compound	symmetry	functional	remark	mixing enthalpy with respect to Cm Mg$_{3}$Cd$_{3}$SeSTe$_{4}$ and Cm Zn$_{3}$Cd$_{3}$SeSTe$_{4}$ [meV/atom]
Mg2ZnCd3SeSTe4	Cm, no. 8	HSE06	doubtful: it includes the strain energy of another functional's geometry	-3.020